GGA-PBEsol run on monoclinic SrCrO4, yttrium-on-strontium substitution (Y_Sr), on 1 of 4 sublattice sites finished: a = 6.652 angstrom, lattice constant b = 7.236 angstrom, lattice parameter c = 8.444 angstrom, mean distance between the dopant and its 9 nearest neighbours = 2.478 angstrom, volume change per atom = -4.077 %
HSE06 hybrid DFT run on Sn3SSe2 in P-3m1 (remark: doubtful: the k-points may have missed a band edge, or a crossing of bands) finished: calculated Eg (direct) = 0.295 eV
HSE06@PBE run on epsilon-MoO3, two-dimensional structure, layer count 1 finished: electron affinity (EA) = 6.3 eV; vs measured: MoO3 (Pnma): electron affinity 6.4 eV
DFT-LDA run on Pt3Al7 in Im-3m (remark: doubtful: the k-mesh, or the interpolation on it, may be too coarse) finished: electronic density of states near the Fermi level (within about 0.4 eV) = 0.257 states/eV per atom
GGA-PBEsol run on pyrite-type PdSb2, neutral antimony-on-palladium antisite (Sb_Pd), supercell of 24 atoms finished: avg. 1NN radial relaxation around the defect (+ outward, − inward) = 0.209 angstrom, maximum host-atom displacement = 0.209 angstrom
r2SCAN meta-GGA run on InGaPSb in P3m1, arsenic-on-phosphorus substitution (As_P) (next to 1 Ga and 3 In), on 1 of 8 sublattice sites (remark: doubtful: it includes the strain energy of another functional's geometry) finished: energy of substitution = 0.0 eV
DFT-LDA run on alpha-cristobalite SiO2 in P4_32_12 (remark: doubtful: it includes the strain energy of another functional's geometry) finished: ΔEf = -3.1 eV/atom; vs measured: formation enthalpy -907.6 kJ/mol (low-cristobalite, 298 K)
GGA-PBEsol run on YScAlN3 in P3m1, (11-20) surface plane, t_film = 4.8 Å finished: electron affinity (EA) = 2.9 eV
DFT-LDA run on NbH in I4/mmm, (001) surface, 9.8 Å film (remark: doubtful: it includes the strain energy of another functional's geometry) finished: surface energy = 2.9 J/m2
rSCAN run on α-PbO2-type GeO2 (remark: doubtful: it includes the strain energy of another functional's geometry) finished: ΔEf = -1.8 eV/atom; vs measured: GeO2 (phase not stated): formation enthalpy -138.7 kcal/mol (crystalline)
GGA-PBE run on TaInS2 in P3m1, Br substituting for S, 1 in 18 (remark: doubtful: it includes the strain energy of another functional's geometry) finished: energy of substitution = 0.7 eV
r2SCAN meta-GGA run on ZrWN2 in P-6m2, (11-20) surface, 3.6 Å film finished: E_vac − EF = 3.0 eV